Simulation summary

We ran r2SCAN + T-matrix and Boltzmann transport on a Ta_Si center in 4H-carborundum (1×10²⁰ cm⁻³ defects of charge +1 on quasi-cubic Si sites of the 4H lattice, mean over crystal directions, ignoring scattering by free carriers) (remark: this method missed its lab check on dopants that give free carriers; the defect's scattering is probably a little low) and found that its reduction of the lattice thermal conductivity at 300 K is 69 % and its added thermal resistivity at 300 K is 5.2 m K/kW.